## ZnCuPt2Sc4, (11-20)-oriented film, t_film ≈ 9 Å, surface ∥ parent {110}_cubic, outermost Cu → Ni
DFT (PBEsol) results
mean nearest-neighbour (NN) spacing: 2.659 Å
vertical height h between the lowest and highest atoms: 7.096 Å
separation between a replacement atom and the closest atom in the rest of the thin film: 2.537 Å

## Mg2HgSeSTe (Cm, no. 8)
PET-OMat-S (machine-learned potential) results
v_t (polycrystal): 1.816 km/s
θ_D from the mean sound velocity: 197.9 K

## K2PbSnAs2 (P3m1)
BLYP results
remark: without LO-TO splitting
top zone-centre optical mode: 184 cm-1

## In9Rh2 (P2_1/c, no. 14)
DFT (PBEsol) results
volume per atom: 21.4 Å^3/atom